Calculated properties

Task: estimate the r2SCAN shifted to the HSE06 gap result for Y3Mg2CrS8 in R-3m.
Answer: calculated absorption onset energy minus bandgap 0.37 eV, direct optical absorption onset E_onset at 10 μm⁻¹ 2.91 eV, direct-transition absorption coefficient α(589 nm) 0.00 per μm and limiting efficiency of a 0.5-micrometre-thick solar cell based on the direct absorption spectrum 8.9 %

Task: estimate the r2SCAN result for Ba2RhPdGa6 in R-3m.
Answer: unscreened plasma frequency 2.47 eV, Fermi velocity v_F (rms) 3.75 ×10⁵ m/s, resistivity–mean free path product (ρλ) 32.8 ×10⁻¹⁶ Ω m², lowest Drude plasma frequency 2.28 eV, largest principal plasma frequency 2.56 eV and product of bulk resistivity and mean free path (ρ_0λ) along the optimal axis 32.5 ×10⁻¹⁶ Ω m²

Task: estimate the HSE06 result for FrNi(SeO4)2 in P-1.
Answer: calculated smallest direct gap 2.29 eV and calculated electronic band gap E_g with SOC included 2.20 eV

Q: What does r2SCAN+rVV10 give for C17H17I2N2P in P-1?
A: The average Bader charge of C is 0.00 e, the average Bader charge of H is 0.07 e, the average Bader charge of P is 1.73 e, the average Bader charge of N is -1.30 e and the average Bader charge of I is -0.21 e.

Task: estimate the r2SCAN+U+rVV10 result for NaFeCl5 in C2/c.
Answer: electron density-of-states effective mass 6.2 m_e, CB effective density of states at 300 K 3.8e+20 per cm³, energy separation to the next conduction band of the same spin 0.00 eV, valence-band hole effective mass 3.9 m_e, hole DOS effective mass 6.3 m_e and VB effective density of states at 300 K 3.9e+20 per cm³

Task: estimate the r2SCAN result for Sc4MgRh2 in R-3m.
Answer: mean interband ε″ (800–2500 nm) 26

Task: estimate the r2SCAN result for Rh3IrPt2 in P4/mmm.
Answer: Bader volume averaged over Rh sites 13.3 Å³, Bader volume averaged over Ir sites 14.7 Å³ and Bader volume averaged over Pt sites 15.7 Å³

Task: estimate the r2SCAN result for SrCoCuGe2 in I-4m2.
Answer: shear modulus G 52.0 GPa, modulus of elasticity 127 GPa, Poisson ratio (ν) 0.23, density 6.48 g/cm^3, bulk modulus −V(∂P/∂V) 76.6 GPa and elastic anisotropy (universal index) 0.51

Task: estimate the r2SCAN result for Ca4In3Sn in P4/mmm.
Answer: reflectivity for light of wavelength 450 nm 53 %, reflectivity for light of wavelength 550 nm 58 %, reflectivity for light of wavelength 633 nm 70 % and reflectivity for light of wavelength 650 nm 71 %

Q: What does r2SCAN+rVV10 shifted to the HSE06 gap give for K8Sb2Po in Immm?
A: The static index of refraction (electronic only) is 2.41, the optical permittivity ε_opt is 5.83, the index of refraction n for 589 nm light is 2.88, the zero-frequency electronic birefringence Δn(0) is 0.042, the 589 nm birefringence is 0.281 and the direct optical absorption onset E_onset at 1 μm⁻¹ is 1.22 eV.

Q: What does r2SCAN give for Na3Sr3TcO8 in R-3m?
A: The energy offset between the first and second valence bands is 0.00 eV.

Q: What does r2SCAN+rVV10 give for TaVW2S8 in Pmm2?
A: The elastic constant C44 is 11.4 GPa, the elastic constant C55 is 82.6 GPa and the elastic constant C66 is 11.7 GPa.